Computed values

| crystal | space group | system | functional | remark | calculated VBM–CBM gap [eV] |
|---|---|---|---|---|---|
| HfZr$_2$Co$_3$ | P$\bar{3}$m1 | (10$\bar{1}$0)-oriented surface, 11.5 Å thin film | HSE06 | - | 0.00 |
| Zr3Rh2AuAl3 | P-62m | - | r²SCAN+SOC | - | 0.00 |
| MgY2Sc | P4/mmm | - | HSE06 | - | 0.00 |
| NpAs | Fm-3m | (001) surface, 11.4 Å film | r2SCAN | - | 0.00 |
| Ta$_4$V$_4$Ga$_3$Ge | P2/m | - | r²SCAN+SOC | - | 0.00 |
| Ta$_4$RhSn | I422 | - | r²SCAN+rVV10 | - | 0.00 |
| SrPdZnGa$_2$ | I$\bar{4}$m2 | (100)-oriented surface, 8.7 Å thin film | BEEF-vdW | - | 0.00 |
| Co$_5$NiCu | R3m | (11$\bar{2}$0)-oriented surface, 6.1 Å thin film | r²SCAN+rVV10 | - | 0.00 |
| Fe$_3$Ir | Pmmn | (100)-oriented surface, 8.0 Å thin film | HSE06 | - | 0.00 |
| AgZn2Ga | P4/mmm | (110) surface, 7.2 Å film | HISS | - | 0.00 |
| Co2Ga2Ge | P-3m1 | (10-10) surface, 6.8 Å film | HISS+SOC | - | 0.00 |
| RhAg$_3$Zn$_4$ | P4/mmm | (110)-oriented surface, 6.5 Å thin film | HSE06 | - | 0.00 |
| YNi$_4$GaAl$_2$ | R$\bar{3}$m | (11$\bar{2}$0)-oriented surface, 4.0 Å thin film | r2SCAN | - | 0.00 |
| Ru$_2$Co$_2$NiAl$_5$ | - | (11$\bar{2}$0)-cut slab, about 8 Å thick, orientation given in the ordered crystal's axes, with silicon in place of the outermost aluminum | r2SCAN | - | 0.00 |
| Cs$_2$CaZn$_2$Se$_2$S$_2$ | C2/m | - | PBEsol | - | 2.05 |
| Ni$_{12}$AlAgCu$_2$ | P$\bar{1}$ | - | r2SCAN | - | 0.00 |
| Rb$_2$CoF$_6$ | Fm$\bar{3}$m | - | HSE06 | doubtful: the run may have ended in a false, metastable or unconverged electronic or spin state | 1.98 |
| YMnC$_2$ | P6$_3$/mmc | (11$\bar{2}$0)-oriented surface, 5.0 Å thin film | HSE06 | - | 0.00 |
| Zr$_3$Fe$_2$Au | - | (101)-cut slab, about 9 Å thick, orientation given in the ordered crystal's axes, with manganese in place of the outermost iron | HSE06 | - | 0.00 |
| Rb2AgNiF6 | Fm-3m | (110) surface, 5.9 Å film | HSE06 | - | 2.24 |
| LaPdAgSn$_2$ | P4/nmm | (100)-oriented surface, 9.1 Å thin film | rMS-RPBEl | - | 0.00 |
| Ti$_2$TaBi | P4/mmm | (110)-oriented surface, 9.8 Å thin film | HSE06 | - | 0.00 |
| Fe5Al4Si | P4/mmm | (101) surface, 5.5 Å film | r2SCAN | - | 0.00 |
| V$_3$PdCu | I4mm | (110)-oriented surface, 8.5 Å thin film | HSEsol | - | 0.00 |
| Be$_2$Zr | P6/mmm | (11$\bar{2}$0)-oriented surface, 9.5 Å thin film | HSE06 | - | 0.00 |
| K$_2$VCl$_3$F | Immm | (010)-oriented surface, 7.3 Å thin film | HSE06 | not the ground state | 2.79 |
| MgPd3Au3 | P63/m | - | HSE06 | - | 0.00 |
| Ca$_2$ScCu$_9$ | C2/m | (100)-oriented surface, 8.2 Å thin film | r2SCAN | - | 0.00 |
| Ni2Ge3O8 | C2/m | (100) surface, 4.7 Å film | PBEsol+DMFT | - | 4.61 |
| IrNi$_6$Cu | Fmmm | - | PBEsol | - | 0.00 |
| Sn$_5$GeSi$_6$C$_4$ | Fmm2 | - | HSE06 | - | 0.00 |
| PdAl | - | (110)-cut slab, ~10 Å thick, outermost Al replaced by Ga | HSE06 | - | 0.00 |